First-principles data

formula	symmetry	case	functional	remark	result
indium nitride (InN)	P6_3mc	Bi solute atom at an N lattice site near the I2 SF on (0001), net charge 0 e	HSE06 on r²SCAN geometries	not checked against measurements	segregation energy at the site closest to the fault plane (negative = bound) -0.232 eV
single-layer Bi2Se3 on top of polar single-layer α-In2Se3	-	1×1/1×1 stack, matching strain applied to the polar layer, its polarization P switched away → toward Bi2Se3	HSE06 on r²SCAN+rVV10 geometries	not checked against measurements	change in ΔE_C (E_C of Bi2Se3 minus E_C of the polar layer) -1.419 eV; shift in mean atomic-site electrostatic potential of Bi2Se3 with respect to that of the polar layer 1.269 V
β-silicon nitride	-	vacancy–oxygen complex (v_Si–O_i), charge +3, spin 1/2, about C1 symmetry, nucleus: N with 1 O at 1.41 Å and 2 Si at 1.72 to 1.74 Å, 2.26 Å from the atom with the most spin	DFT-HSE06	-	site-projected net spin of p character (PAW sphere) 0.011 electrons
amorphous InGaZnO4 of low density (5.24 g/cm³)	-	Zn atom (bonded to 4 O; 3.11 Å from the defect) at an O vacancy holding two H (charge +2; as one H on metal and a hydroxyl; the missing O was bonded to 1 In, 1 Ga and 1 Zn; nearest metals Ga at 1.6 Å, Zn at 2.0 Å, Zn at 3.0 Å, In at 3.0 Å and In at 3.6 Å)	HSE06 on r²SCAN geometries	such values missed their lab check; a learned potential made the glass	⁶⁷Zn quadrupole coupling C_Q (eQV_zz/h) 32.3 MHz
the aqueous conversion of [NbO(C6H5O2)(OH)2(H2O)] (distorted octahedral, singlet, ligand bound by 1 phenolic O and 1 phenolic OH, protonated at coordinated phenolic O) to [NbO(C6H5O2)(OH)2(H2O)2] (octahedral, singlet, ligand bound by 1 phenolic O, protonated at phenolic O)	-	balanced by liquid water; ligand, in any protonation state: catecholate	ωB97M-V/SMD//B3LYP-D4 with no outer waters	not checked against measurements	standard free energy change ΔG° at 25 °C 8.8 kJ/mol
near-interface trivalent germanium (two Ge back bonds, one O back bond), GeO2 on Ge(001)	-	z = 0.8 Å into Ge, with z = 0 at interface 1	DFT-HSE06	one site in one model	total spin magnetic moment (q = 0) 1 μ_B; nearest-neighbour distance of the Ge atom (Ge–O), q = 0 1.769 Å; IAO partial charge on Ge (charge state 0) 0.56 e; largest atomic Hirshfeld spin population, on Ge, charge state 0 0.44 μ_B
monoclinic gallium oxide	-	indium replacing gallium, RTA solution at 300 K for 1 × 10²⁰ charge-neutral defects per cm³ on octahedral gallium sites	PBEsol (partly with r²SCAN force constants) + T-matrix and Boltzmann transport	the same calculation in r2SCAN missed its lab check	upper cutoff frequency for 50% of the cumulative phonon thermal conductivity 2.1 THz; phonon mean free path at 50% cumulative thermal conductivity 73 nm
elementary step CH3C(C)C(C)CH2* + O* → CH2C(C)C(C)CH2* + OH* on Ru(10-15)	-	-	harmonic transition-state theory on optB88-vdW//rev-vdW-DF2	the same calculation in rev-vdW-DF2 missed its lab check on barriers	base-10 logarithm of the per-site forward rate constant in s⁻¹ at 200 °C and unit coverages -2.5; base-10 logarithm of the per-site forward rate constant in s⁻¹ at 300 °C and unit coverages 0.1; base-10 logarithm of the per-site forward rate constant in s⁻¹ at 400 °C and unit coverages 2.0; base-10 logarithm of the per-site reverse rate constant in s⁻¹ at 300 °C and unit coverages 2.2
gaseous ZnCl(NiPr2)	-	name: chloro(diisopropylamido)zinc	ωB97M-V without VV10//ωB97X-D3(BJ)	-	net dipole moment 2.89 D
elementary step CH3N(CH3)CH2C(CH2)O* + O* → CH3N(CH2)CH2C(CH2)O* + OH* on Cu(111)	-	-	rev-vdW-DF2	this method missed its lab check	activation energy relative to the separately adsorbed reactants 1.08 eV
threefold-coordinated Ge site (two Ge neighbors, one O neighbor) with H added to its dangling bond near the HfO2/Ge(001) boundary	-	0.3 Å deep in Ge, interface 2, bottom Ge(001)/HfO2 interface	DFT-HSE06	one site in one model; shallow levels aren't counted; a lower structure may be missing	thermodynamically stable charge state across the entire band gap of Ge 0.00 e
gaseous GeH2(NCMe)	-	name: (acetonitrile)dihydridogermanium	binary-encounter-Bethe (BEB) theory on Hartree-Fock orbitals with an ωB97M-V threshold	not checked against measurements	electron-impact ionisation rate coefficient for Maxwellian electrons at kT = 2 eV 1e-15 m³/s; electron-impact ionisation rate coefficient for Maxwellian electrons at kT = 3 eV 5.4e-15 m³/s; electron-impact ionisation rate coefficient for Maxwellian electrons at kT = 5 eV 2.4e-14 m³/s; electron-impact ionisation rate coefficient for Maxwellian electrons at kT = 10 eV 9.7e-14 m³/s
Lu-doped InGaZnO4 (R3m, 11.1% of In sites substituted, 1.4×10²¹ cm⁻³)	-	Ga/Zn layer-ordered crystal, periodic neutral dopants, pristine r2SCAN cell, no SOC	HSE06 on r²SCAN geometries	not checked against measurements	root-mean-square matrix element for electron scattering by dopants, multiplied by the cell volume, at wavevector transfer 0.73 Å⁻¹ and 1.51 eV from the band edge 31 eV Å³
aqueous NCS⁻	-	singlet; ligand, in any protonation state: thiocyanate	ωB97M-V/SMD//B3LYP-D4 with no outer waters	-	intrinsic atomic orbital (IAO) charge of the most negative donor atom -0.61 e
Si32P4O74 supercell representing PSG with Si/P = 8	-	reaction P-O + HCl → P-Cl + H-O of one molecule with one P-O bond, one representative bond, r = 1.56 Å, attacked atom P (neighbors O ×4), leaving atom O (neighbors P ×1, Si ×1, bond angle 144°)	PBE0-D3(BJ) on r²SCAN+rVV10 geometries	the glass is a bond-switching model; the highest of 2 saddles; a higher saddle may lie on the way	calculated supercell bandgap at the Γ point in the transition state 7.04 eV
diffusion of the interstitial O along the Σ3 (112)[1-10] symmetric tilt grain boundary in CsCl-type NiAl	-	-	RPBE	not checked against measurements	energy barrier to migration along [1-10] 0.78 eV; energy barrier to migration along [11-1] 0.99 eV; minimum migration barrier over directions, relative to the bulk value 0.69 eV; migration barrier in the easiest direction minus the bulk's, plus the segregation energy -0.28 eV
amorphous Al2O3 with 7.2 OH per nm²	-	Mo(CO)6 adsorbed on a full inhibitor layer of pyridine (bound by pyridine → pyridine*; 0.9 per nm²), 1.11 nm² cell	transition-state theory on optB88-vdW//r²SCAN+rVV10	not checked against measurements; one patch of a glass that a learned potential made; the slab has a lower form; with estimated vibrations	molecular desorption activation energy from the local Arrhenius slope at 250 °C 0.92 eV; log10 k_des (k_des in s⁻¹) for desorption of the intact molecule at 150 °C 5.5; log10 k_des (k_des in s⁻¹) for desorption of the intact molecule at 250 °C 7.6; log10 k_des (k_des in s⁻¹) for desorption of the intact molecule at 350 °C 9.0
hexagonal gallium nitride	-	iron–hydrogen complex (Fe_Ga–H_i), charge 0, spin 2, about Cs symmetry, nucleus: Fe with 1 H at 1.87 Å and 3 N at 1.93 to 1.94 Å, part of the defect and with the most spin	r²SCAN on HSE06 geometries	transition-metal guests' couplings missed their lab check; the orbital term is left out, and may be large	isotropic component of the ⁵⁷Fe A tensor -13.3 MHz; anisotropic ⁵⁷Fe hyperfine coupling constant b (A∥ = a + 2b) -4.17 MHz
Si-alloyed polar Pca2₁ Hf0.5Zr0.5O2 with Si on 3.12% of cation sites	-	zero stress, single Zr16Hf15SiO64 SQS, single domain, axis 1 ∥ long axis, axis 3 ∥ P (fluorite reference)	DFT (LDA)	not checked against measurements	33 component of the piezoelectric strain tensor d -2.6 pm/V; 31 component of the piezoelectric strain tensor d -1.1 pm/V; 32 component of the piezoelectric strain tensor d -2.4 pm/V; 15 component of the piezoelectric strain tensor d -1.3 pm/V; 24 component of the piezoelectric strain tensor d 8.7 pm/V; clamped-film piezoelectric coefficient d33,f along c -3.88 pm/V
CdCu2Ca5	I4/mcm	r2SCAN-relaxed structure	PBEsol + Boltzmann transport with a constant mean free path	the same calculation in r2SCAN missed its lab check; a component's sign depends on the scattering that is assumed	ordinary Hall coefficient R_0 at 295 K in a weak field parallel to a (negative for electron-like carriers) -0.264 ×10⁻¹⁰ m³/C; ordinary Hall coefficient R_0 in the low-field limit (T = 295 K, H ∥ c, negative for electrons) 0.290 ×10⁻¹⁰ m³/C; ordinary Hall effect (OHE) coefficient averaged over orientations at 295 K (weak field, negative for electrons) -0.079 ×10⁻¹⁰ m³/C
perovskite KTaO3	-	(001) film at +2% biaxial strain, space group Amm2	DFT-PBEsol	not checked against measurements	frequency of the lowest optical mode at Γ in the 20-atom cell without LO-TO splitting 81 cm⁻¹; maximum optical phonon frequency at Γ (20-atom cell, LO–TO splitting neglected) 897 cm⁻¹
HfO2:Al,Ta (3.12 and 3.12 cat%, respectively) in the monoclinic P21/c phase	-	relaxed lattice parameters and positions (zero stress), one Hf30AlTaO64 SQS, no configurational averaging	DFT-PBEsol	not checked against measurements	shortest axis of the pseudocubic unit cell 5.083 Å; intermediate pseudocubic lattice constant 5.151 Å; maximum pseudocubic lattice parameter 5.269 Å
metal-insulator-metal stack (amorphous HfO2, TiN(001) electrodes, O excess of 5.2 atoms/nm²)	-	Hf atom (bonded to 6 O at 1.95 to 2.20 Å; bonded to the added O; 3.9 Å into the amorphous HfO2 from the electrode's outer plane) at interstitial O (4.3 Å into the amorphous HfO2 from the electrode's outer plane) in a stack	LAK ΔSCF on r²SCAN geometries	atoms' shifts narrowly missed their lab check; one small model of the interface; the stack has a lower, rebuilt form; includes a wider rearrangement of the stack; atoms move off their sites; the oxide's binding energies are probably too high	Hf 4f BE shift vs. HfF4(g) (solid from E_F, gas from E_vac) -8.92 eV
gas-phase dissociative ionization e⁻ + BH(NMe3) → B(NMe3) + H⁺ + 2 e⁻	-	-	PBE0-D3(BJ)//ωB97X-D3(BJ)	not checked against measurements; a ground state's spin is unsure	0 K thermochemical threshold energy 17.10 eV
hydroxyl-terminated MgO(111) with 13.1 bridging OH groups per square nanometer	-	surface O atom (bonded to H and 3 Mg, and to Al of the adsorbate; donating 2 H bonds to O; 0.3 Å above the adsorbate-free surface's top heavy atom) beside intact adsorbed AlMe2Cl, surface concentration Γ = 1.09 nm⁻²	r²SCAN+rVV10	-	interatomic distance between bonded O and H atoms 0.98 Å; length of the shortest oxygen–magnesium bond 2.22 Å; max. O-Mg bond distance 2.34 Å; r(O_surf–Al_ads) 1.86 Å; minimum d(H···A) for hydrogen bonds donated to O 1.96 Å
gas-phase dissociative ionization e⁻ + SiH3(iPr) → SiH2(iPr) + H⁺ + 2 e⁻	-	-	ωB97M-V//ωB97X-D3(BJ)	not checked against measurements	0 K thermochemical threshold energy 17.41 eV
unimolecular decomposition BiH⁻ → Bi⁻ + H in vacuum	-	-	ωB97M-V//ωB97X-D3(BJ)	not checked against measurements	reaction energy for dissociation at 0 K 2.37 eV
amorphous In-Ga-Zn oxide (In:Ga:Zn = 1:2:1)	-	O atom (neighbours Ga at 1.88 Å (which has 4 O), Ga at 1.93 Å (4 O), In at 2.11 Å (6 O), In at 2.51 Å (6 O); 2.37 Å from the defect) at an O vacancy holding one H (charge -1; as H on metal; the missing O was bonded to 1 In and 2 Ga; nearest metals In at 1.6 Å, Ga at 1.7 Å, Ga at 2.0 Å, Zn at 3.4 Å and In at 3.8 Å)	DFT-r2SCAN	such values missed their lab check; a learned potential made the glass; metals trap two of the electrons, and in HSE06 such forms are almost never as stable as charge +1	NQCC C_Q for ¹⁷O 3.29 MHz; EFG asymmetry parameter η 0.32
the reaction CH2CCH* → CHCCH* + H* on Mo(321)	-	-	rev-vdW-DF2	-	length of the breaking C-H bond in the transition state 1.53 Å; magnitude of the imaginary vibrational wavenumber at the saddle point, slab kept rigid 938 cm⁻¹; net Bader charge on the adsorbate in the activated complex -1.61 e; zero-point energy contribution to the forward activation barrier -0.15 eV
(101)-oriented SiO2 in the alpha-cristobalite phase with 4.9 surface F atoms per nm²	-	etch step (*O)3SiF + HF(g) + HF(g) → (*O)2SiF2 + *OH + HF(g) (HF breaking the Si-O back bond, with a second HF as the proton's relay), simulation cell of 1.63 nm²	HSE06-D3(BJ)//r²SCAN+rVV10 with a CCSD(T) cluster correction	r2SCAN+rVV10 missed its lab check on barriers	activation barrier relative to the adsorbed reactants 1.21 eV; transition-state energy relative to the separated reactants 0.67 eV; reverse barrier from the adsorbed products 0.75 eV
interstitial oxygen in amorphous indium zinc oxide (In:Zn = 5:1)	-	peroxo site, q = 0 geometry: d(O–Zn) = 1.95 Å, d(O–In) = 2.36 Å, d(O′–Zn) = 2.12 Å, d(O′–In) = 2.15 Å, E_F = E_C, vs. ½O2	HISS	a learned potential made the glass; not checked against measurements, and a related check on crystals missed; one site in one model	defect formation energy E^f[X^q] for q = 0 0.36 eV; defect formation energy E^f[X^q] for q = -2 -0.98 eV
gaseous SiHCl	-	name: chlorosilylene	r²SCAN-D4//ωB97X-D3(BJ)	-	ionization energy (adiabatic) 8.89 eV